Calculated properties

Au3In [Pmmn], averaged over orientations, single crystal with fully diffuse surfaces, with the a axis shorter than b by r2SCAN + a Boltzmann size-effect model (remark: not checked against measurements; its bulk resistivity comes from a calculation that missed its lab check) → 295 K resistivity of a 5 nm-thick film 20.4 μΩ cm, 295 K resistivity of a 10 nm-thick film 15.9 μΩ cm, 295 K resistivity of a 20 nm-thick film 13.5 μΩ cm, 295 K resistivity of a 50 nm-thick film 12.1 μΩ cm
fifth transition state in the aqueous cleavage of the Si-N bond of Si(NHSiH3)2F-NHSiH3 (a cluster model of silicon nitride) by water (helped by H3PO4), 3 further explicit waters, etchant at 1 mol/L, associative path; at this point: H transfer by B3LYP-D4/C-PCM → Si-N bond distance (bond to the leaving group) 1.963 Å, imaginary frequency magnitude 462 cm-1
TiSi2(001) (Strukturbericht C54, clean surface), O atom (bonded to C, and to Si and Ti of the surface) of intact adsorbed acetone, 0.64 nm⁻² coverage by PBEsol ΔSCF on r2SCAN+rVV10 geometries (remark: not checked against measurements; the thin slab distorts; the surface is metastable, as it has a lower form) → core-level O 1s binding-energy shift (relative to O bonded to C in gaseous acetone, after adding the adsorbate-free surface's work function) -2.16 eV
bare W(110), isopropoxodimethylaluminium adsorbed on a full inhibitor layer of (dimethylamino)trimethylsilane (bound by SiMe3(NMe2) → SiC5H14N* + ½ H2; 2.0 per nm²), 1.48 nm² cell, gas at 10 Pa by transition-state theory on r2SCAN+rVV10 (remark: not checked against measurements; with estimated vibrations) → log10(θ) at adsorption-desorption equilibrium for the intact molecule, 250 °C, reactions ignored -8.7
clean AlN(10-10) slab, C atom (bonded to 2 C and N) of intact adsorbed aniline, 1.08 nm⁻² coverage by HSE06 ΔSCF on r2SCAN+rVV10 geometries (remark: its lab check passed, but had no case like this; less sure, as electrons probably drifted into a level that the hole pulls down) → C 1s BE (vs. E_vac of the adsorbate-free surface, one-point calibration to experiment) 291.66 eV
O-precovered Mo(110) (0.5 ML, 3-fold hollows, 2×1 overlayer), reaction NH3 → NH2* + H* (dissociative adsorption), lateral cell area of 1.12 nm² by transition-state theory on RPBE//r2SCAN+rVV10 (remark: r2SCAN+rVV10 missed its lab check on barriers) → log₁₀ of the rate of crossing the barrier from the gas, per free site, in s⁻¹, at p = 1 Torr and T = 300 °C -2.3, log₁₀ of the rate of crossing the barrier from the gas, per free site, in s⁻¹, at p = 1 Torr and T = 400 °C -1.6, log10(k/s⁻¹) from the adsorbed state at 100 °C -0.3, log10(k/s⁻¹) from the adsorbed state at 200 °C 2.4, log10(k/s⁻¹) from the adsorbed state at 300 °C 4.2, log10(k/s⁻¹) from the adsorbed state at 400 °C 5.4
SiC [P63mc], N on Si's site at the single Shockley stacking fault (3,1) on (0001), 4H polytype, Zhdanov numbers counted towards the Si face, charge +1 by r2SCAN (VASP) (remark: not checked against measurements; uncertain by about 0.005 eV from the potential step across the fault) → energy change on moving the guest from a bulk cubic site on its lower-energy side of the polar fault to the site nearest the fault plane (negative if bound) 0.065 eV, energy change on moving the guest from a bulk cubic site on its lower-energy side of the polar fault to the lowest-energy site near the fault (negative if bound) -0.012 eV
gaseous Si(OH)3(SCH2CH3) by ωB97X-D3(BJ) → dipole moment μ 0.67 D